crystal; symmetry; functional; gap slope with pressure [meV/GPa]; computed gap slope with log volume [eV]; computed least direct gap slope with log volume [eV]; hydrostatic bulk modulus [GPa]
Li2(BF4)F; I41/amd; DFT (r2SCAN); 75.2; -3.95; -4.12; 52.6